First-principles data

t-Hf₀.₂₅Zr₀.₇₅O₂:Y (P42/nmc) with 12.5% Y on the cation sublattice and 3.12% charge-compensating V_O on the O sublattice, zero pressure, one Zr₂₁Hf₇Y₄O₆₂ SQS; r2SCAN+rVV10 (remark: not checked against measurements; the tetragonal cell is distorted, and is tetragonal only on average); ε∞ (mean): 4.86
free pair of neutral helium and calcium atoms, unrestricted formalism, lowest electronic state obtained; scalar-relativistic r2SCAN; net number of unpaired electrons at 1.2 Å: 0.00; net number of unpaired electrons at 1.3 Å: 0.00; net number of unpaired electrons at 1.4 Å: 0.00; net number of unpaired electrons at 1.5 Å: 0.00; net number of unpaired electrons at 1.6 Å: 0.00; net number of unpaired electrons at 1.8 Å: 0.00
Zn(iPr)2 adsorbed on α-cristobalite SiO2(101) with 4.9 single silanols per nm², molecular adsorption, coverage 0.61 nm⁻²; RPBE-D3//r2SCAN+rVV10 (remark: the same calculation in r2SCAN+rVV10 missed its lab check); electronic adsorption energy ΔE_ads, exothermic negative: -0.65 eV
an O vacancy near the interface of amorphous HfO2 on amorphous InGaZnO4, 5.2 Å into the amorphous InGaZnO4 from interface 2, at a site bonded to 1 Ga + 2 In; HSE06 (remark: one site in one model; shallow levels aren't counted; includes a wider rearrangement of the stack; a lower structure may be missing); charge state stable throughout the band gap of amorphous InGaZnO₄: 2 e